Computed values

DD-r2SCAN predicts that Cl on S's site next to Na on Zn's site in zinc-blende ZnS (F-43m) (in its lowest form at each charge) (remark: not checked against measurements) has a relaxation volume ΔV_rel of the 0 charge state of 15.1 Å^3, a dE_f/dε for biaxial strain in the (001) plane, tension positive, q = 0 of -60 meV/%, a minimum ∂E_form/∂ε over orientations, uniaxial tension along [110] with lateral relaxation, charge state 0 of -31 meV/% and a strain sensitivity of the defect formation energy under [110] uniaxial tensile stress, signed maximum over orientations (q = 0) of -31 meV/%.
HSE06 gives the Fᵢ–Cᵢ pair in 4H-silicon carbide (P6₃mc) (energetically preferred configuration in each charge state) (remark: not checked against measurements) a relaxation volume in charge state -2 with the Fermi level at the valence band maximum of 17.9 Å^3, a relaxation volume for q = -2, E_F at the CBM of 17.1 Å^3, a gradient of formation energy against tensile biaxial strain, (001) plane, charge -2, p-type limit (E_F at VBM) of -485 meV/%, a dE_f/dε for uniaxial stress ∥ [100] (ε > 0 in tension, q = -2, E_F = E_VBM, min. over orientations) of -258 meV/% and a strain coefficient of the formation energy (tension positive) for uniaxial loading along [100] with free lateral relaxation, most positive over orientations, charge -2, Fermi level at E_V of -159 meV/%.
DD-r2SCAN predicts that the v_C–O_C pair in cubic diamond (carbon) (energetically preferred configuration in each charge state) has a relaxation volume in charge state +1 with the Fermi level at the valence band maximum of 1.0 Å^3, a relaxation volume for q = +1, E_F at the CBM of 1.8 Å^3, a biaxial strain coefficient of the defect formation energy ((001) plane, tensile positive), lowest value over all orientations, charge state +1, Fermi energy at the valence-band edge of -95 meV/%, an upper bound over defect orientations of the formation energy change per unit tensile biaxial strain in the (001) plane, charge +1, Fermi level at VBM of -27 meV/%, a dE_f/dε for uniaxial stress ∥ [110] (ε > 0 in tension, q = +1, E_F = E_VBM, min. over orientations) of -60 meV/% and a strain coefficient of the formation energy (tension positive) for uniaxial loading along [110] with free lateral relaxation, most positive over orientations, charge +1, Fermi level at E_V of 33 meV/%.
DD-r2SCAN predicts that the P_Si–Hf_Si pair in alpha-quartz silica (energetically preferred configuration in each charge state) (remark: not checked against measurements) has a relaxation volume in charge state +1 with the Fermi level at the valence band maximum of 12.6 Å^3, a relaxation volume for q = +1, E_F at the CBM of 33.3 Å^3, a gradient of formation energy against tensile biaxial strain, (001) plane, charge +1, p-type limit (E_F at VBM) of -48 meV/%, a dE_f/dε for uniaxial stress ∥ [100] (ε > 0 in tension, q = +1, E_F = E_VBM, min. over orientations) of -61 meV/% and a strain coefficient of the formation energy (tension positive) for uniaxial loading along [100] with free lateral relaxation, most positive over orientations, charge +1, Fermi level at E_V of 53 meV/%.
HSE06 gives Mn on Ga's site next to interstitial N in wurtzite GaN (P63mc) (in its lowest form at each charge) (remark: not checked against measurements) a relaxation volume in charge state +1 with the Fermi level at the valence band maximum of 10.7 Å^3, a relaxation volume for q = +1, E_F at the CBM of 16.8 Å^3, a gradient of formation energy against tensile biaxial strain, (001) plane, charge +1, p-type limit (E_F at VBM) of -301 meV/%, a dE_f/dε for uniaxial stress ∥ [100] (ε > 0 in tension, q = +1, E_F = E_VBM, min. over orientations) of -135 meV/% and a strain coefficient of the formation energy (tension positive) for uniaxial loading along [100] with free lateral relaxation, most positive over orientations, charge +1, Fermi level at E_V of -68 meV/%.
HSE06 gives the Y_Hf–Al_Zr pair in ordered Hf₀.₅Zr₀.₅O₂ (Pc) (ordered alloy, ground-state structure in each charge state) (remark: not checked against measurements) a relaxation volume in charge state -2 with the Fermi level at the valence band maximum of 5.2 Å^3, a relaxation volume for q = -2, E_F at the CBM of 1.7 Å^3, a gradient of formation energy against tensile biaxial strain, (001) plane, charge -2, p-type limit (E_F at VBM) of -74 meV/% and a dE^f/dε under [100] uniaxial tension, charge state -2, E_F = E_V of -8 meV/%.
DD-r2SCAN predicts that the Hᵢ–v_Te pair in zinc-blende cadmium telluride (F-43m) (energetically preferred configuration in each charge state) (remark: not checked against measurements) has a relaxation volume in charge state +1 with the Fermi level at the valence band maximum of -1.1 Å^3, a relaxation volume for q = +1, E_F at the CBM of 12.3 Å^3, a biaxial strain coefficient of the defect formation energy ((001) plane, tensile positive), lowest value over all orientations, charge state +1, Fermi energy at the valence-band edge of -19 meV/%, an upper bound over defect orientations of the formation energy change per unit tensile biaxial strain in the (001) plane, charge +1, Fermi level at VBM of 43 meV/%, a dE_f/dε for uniaxial stress ∥ [110] (ε > 0 in tension, q = +1, E_F = E_VBM, min. over orientations) of -11 meV/% and a strain coefficient of the formation energy (tension positive) for uniaxial loading along [110] with free lateral relaxation, most positive over orientations, charge +1, Fermi level at E_V of 54 meV/%.
DD-r2SCAN predicts that the Zn_Ga–N_O pair in β-gallium oxide (energetically preferred configuration in each charge state) (remark: the pair may not be bound; not checked against measurements) has a relaxation volume in charge state -2 with the Fermi level at the valence band maximum of 8.7 Å^3, a relaxation volume for q = -2, E_F at the CBM of -5.6 Å^3, a gradient of formation energy against tensile biaxial strain, (001) plane, charge -2, p-type limit (E_F at VBM) of -185 meV/% and a dE^f/dε under [100] uniaxial tension, charge state -2, E_F = E_V of -48 meV/%.
HSE06 gives the Fᵢ–Fᵢ pair in fluorite calcium fluoride (energetically preferred configuration in each charge state) (remark: the spin is unsure; not checked against measurements) a relaxation volume in charge state +1 with the Fermi level at the valence band maximum of 20.8 Å^3 and a relaxation volume for q = +1, E_F at the CBM of 33.0 Å^3.
r2SCAN gives the Nb_Zr–Mg_Zr pair in monoclinic zirconia (energetically preferred configuration in each charge state) (remark: not checked against measurements) a relaxation volume in charge state -2 with the Fermi level at the valence band maximum of 0.0 Å^3 and a relaxation volume for q = -2, E_F at the CBM of -0.2 Å^3.
HSE06 predicts that the Liᵢ–Au_Si pair in diamond cubic silicon (energetically preferred configuration in each charge state) (remark: the spin is unsure) has a relaxation volume ΔV_rel of the 0 charge state of 8.9 Å^3, a dE_f/dε for biaxial strain in the (001) plane, tension positive, q = 0 of -69 meV/%, a minimum ∂E_form/∂ε over orientations, uniaxial tension along [110] with lateral relaxation, charge state 0 of -61 meV/% and a strain sensitivity of the defect formation energy under [110] uniaxial tensile stress, signed maximum over orientations (q = 0) of -3 meV/%.
r2SCAN predicts that the V_N–O complex in Ti₂CN (I4₁/amd) (O at a site neighboring 6 Ti) (remark: rough, from a coarse k-mesh) has a defect relaxation volume of 0.8 Å^3.